Calculated properties

r²SCAN+rVV10 run on ZnCd3Te4(001) (I-42m) finished: surface energy = 0.48 J/m²